DFT results

Pt3Ga2Si4 (Pmmn), (101) surface
functional: r²SCAN
E$_{surf}$: 1.01 J/m^2

Ca$_{9}$Y$_{2}$O$_{12}$ (20$\bar{1}$) (C2/m)
functional: r²SCAN
E$_{surf}$: 1.31 J/m^2

BiFeO$_{4}$ (310) (I4$_{1}$md)
functional: r2SCAN+U+rVV10
remark: may be polar
E$_{surf}$: 1.31 J/m^2

TlInCl$_{2}$ (110) (P4mm)
functional: r2SCAN+rVV10
remark: perhaps lowered by a distortion
E$_{surf}$: 0.34 J/m^2

Sr$_{2}$Bi$_{2}$O$_{7}$ (100) (Imma)
functional: r²SCAN
E$_{surf}$: 1.08 J/m^2

Cs6Cu3FeTa2Se4S8 (Fddd), (011) surface
functional: r²SCAN
E$_{surf}$: 0.16 J/m^2

RbW$_{2}$O$_{6}$ (111) (Fd$\bar{3}$m)
functional: r²SCAN
E$_{surf}$: 0.66 J/m^2

InSe (indium monoselenide) (Pnnm), (110)-oriented surface
functional: r2SCAN+rVV10
E$_{surf}$: 0.56 J/m^2

Ge$_{3}$AsTe$_{4}$ (100) (Imm2)
functional: r2SCAN+rVV10
E$_{surf}$: 0.32 J/m^2

orthorhombic magnesium silicon nitride (210)
functional: r2SCAN+rVV10
E$_{surf}$: 2.44 J/m^2

MgAl$_{3}$SnN$_{5}$ (100) (P2$_{1}$)
functional: r²SCAN
E$_{surf}$: 1.97 J/m^2

K$_{2}$BaSiTe$_{4}$ (101) (I$\bar{4}$2m)
functional: r2SCAN+rVV10
E$_{surf}$: 0.42 J/m^2

Mg$_{3}$ZrS$_{4}$ (10$\bar{1}$1) (P6$_{3}$/mmc)
functional: r²SCAN
remark: may be polar
E$_{surf}$: 1.06 J/m^2

Hf3TaVSi3N (P-31m), (10-10) surface
functional: r²SCAN
E$_{surf}$: 2.28 J/m^2

TiWFe$_{4}$Al$_{2}$ (211) (I4$_{1}$/amd), non-spin-polarized
functional: r²SCAN
E$_{surf}$: 3.65 J/m^2

Ba$_{3}$NTe (211) (Pm$\bar{3}$m)
functional: r²SCAN
E$_{surf}$: 0.17 J/m^2